We ran LAK on r²SCAN geometries on an O atom (neighbours Ga at 1.81 Å (which has 3 O), Ga at 1.92 Å (6 O), Ga at 1.94 Å (5 O); 3.24 Å from the defect) at an O vacancy (charge +1; the missing O was bonded to 1 In, 2 Ga and 1 Zn; nearest metals Ga at 1.7 Å, Zn at 2.0 Å, Ga at 2.3 Å, In at 2.4 Å and Ga at 3.5 Å) in amorphous oxide with a metal composition of In:Ga:Zn = 1:4:1 (remark: not checked against measurements; a learned potential made the glass; this form is never the stable one in HSE06) and found that its ¹⁷O a_iso is -28.9 MHz, its ¹⁷O hyperfine tensor eigenvalue closest to zero is -19.7 MHz, its principal value of A(¹⁷O) with the second-largest magnitude is -19.9 MHz and its ¹⁷O hyperfine principal value (largest in magnitude) is -47.1 MHz. When polar orthorhombic (Pca21) HfO2 with La on 3.12% of the cation sites, Gd on 3.12% of the cation sites and compensating vacancies on 1.56% of the O sites (stress-free, one quasi-random Hf30LaGdO63 cell, uniform polarization reversal through the tetragonal structure) is calculated with r²SCAN+rVV10 (remark: the tetragonal structure is distorted; 4f levels left out), the transition-state cell volume normalised by the number of cation sites is 33.88 Å^3 and the computed electronic band gap (at the transition state) is 4.4 eV. We ran CCSD(T)//ωB97X-D3(BJ) on the gas-phase reaction e + NbO(OH)₂ → OH⁺ + NbO(OH) + 2e (remark: not checked against measurements; some of this molecule's thresholds have a large triples correction) and found that its thermodynamic threshold energy at 0 K is 18.35 eV. We ran scalar-relativistic LDA on an isolated system of one neutral zinc atom and one neutral tellurium atom (collision treated classically, repulsive wall only, lowest state found, as a function of relative translational energy) (remark: not checked against measurements) and found that its transport cross section at 100 eV is 4.36 Å², its transport cross section at 300 eV is 2.83 Å², its transport cross section at 1000 eV is 1.59 Å² and its transport cross section at 3000 eV is 0.839 Å². We ran r²SCAN+rVV10 on a restructured hexagonal La₂O₃(0001) surface, hydroxylated with OH groups, onto which 3.3 HF per nm² have been adsorbed (1.20 nm² supercell) (remark: a rebuilt layer, which a real surface needn't reach) and found that its mean Bader charge (added H bonded to 1 La and 1 O) is 0.59 e, its mean H-La bond length (added H bonded to 1 La and 1 O) is 2.659 Å and its mean H-O bond length (added H bonded to 1 La and 1 O) is 0.994 Å. We ran r2SCAN on polar orthorhombic (Pca21) HfO2 with Al on 6.25% of the cation sites and compensating vacancies on 1.56% of the O sites, with the dopants filling adjacent cation planes in turn, normal to the polar phase's b axis (stress-free, Hf30Al2O63 cell, uniform polarization reversal through the tetragonal structure) (remark: not checked against measurements) and found that its barrier height for polarization switching is 31.9 meV per formula unit, its relative energy of the reversed state (initial state = 0, dopants not redistributed) is 16.9 meV per formula unit and its ferroelectric polarization Ps along c, half of the total reversal 2P_s is 43.2 μC cm⁻². We ran HISS on the point defect Oᵢ in beta-Si₃N₄ (P6₃/m, #176) (μ_tot(q = +1) = 1 μB, μ_tot(q = 0) = 0 μB, q = 0 in a metastable atomic configuration) (remark: such values missed their lab check) and found that its Franck–Condon shift dFC in charge state +1, from the geometry of charge state 0 is 1.11 eV, its SHR in charge state +1, from the geometry of charge state 0 is 15, its accepting-mode phonon energy ħΩ for charge state +1, along the +1/0 configuration coordinate is 65 meV, its Franck–Condon shift dFC in charge state 0, from the geometry of charge state +1 is 1.24 eV, its SHR in charge state 0, from the geometry of charge state +1 is 16 and its accepting-mode phonon energy ħΩ for charge state 0, along the +1/0 configuration coordinate is 70 meV. When the reaction Rh(cod)(Cp)* → Rh(cyclo[CCHCHCHCH])(cod)* + H* on Rh(111) precovered with 5.1 O per nm² (1.57 nm² cell, cod: 1,5-cyclooctadiene) is calculated with harmonic transition-state theory on optB88-vdW//rev-vdW-DF2 (remark: the same calculation in rev-vdW-DF2 missed its lab check on clean surfaces' barriers; the barrier may be too high, as the path starts above the reactants' lowest state; any barrier to entering the layer is left out; may be too fast, as any rise to the separated fragments isn't counted), the common logarithm of the reaction probability per surface collision from the gas phase at 300 °C, layer blocking not included is 0.0. When titanium interstitial embedded in the layer of an unsupported 1T-PtSe₂ monolayer is calculated with r²SCAN+rVV10 with spin–orbit coupling (remark: such values missed their lab check), the (2+/+) level relative to the valence band maximum is -0.81 eV, the (2+/+) level's depth below the conduction band minimum is 2.20 eV, the ε(+2/+1) vs. vacuum is -6.56 eV, the (+/0) level relative to the valence band maximum is 0.14 eV, the (+/0) level's depth below the conduction band minimum is 1.25 eV and the ε(+1/0) vs. vacuum is -5.61 eV. We ran r2SCAN on an unsupported (110) film with a thickness of 0.99 nm, made of Al₂Cu (I4/mcm, #140) (ordered fluorine adsorption at 4.9 atoms/nm² on the upper face of a slab of 9 atomic planes, each side ending in Al initially 1.35 Å from the Al plane beneath) and found that its z(F) − z(highest film atom) is 1.10 angstrom and its smallest F adatom–Al nearest-neighbour separation is 1.85 angstrom. When Zr migration by the vacancy mechanism in wurtzite AlN (P63mc) (path: the lowest for long-range travel, on Al's site, paired with a vacancy of Al, charge -2) is calculated with PBEsol (remark: not checked against measurements), the diffusion barrier is 2.81 eV. When a Zn atom (bonded to 4 O; 3.36 Å from the defect) at interstitial H (charge -1; as H on metal; nearest metals Zn at 1.7 Å, Zn at 2.1 Å, Ga at 2.5 Å, In at 3.2 Å and Zn at 3.4 Å) in amorphous oxide with a metal composition of In:Ga:Zn = 1:3:2 is calculated with r2SCAN (remark: such values missed their lab check; a learned potential made the glass; usually not the lowest form at this charge), the QCC C_Q for Zn-67 is 24.5 MHz and the quadrupolar asymmetry is 0.69.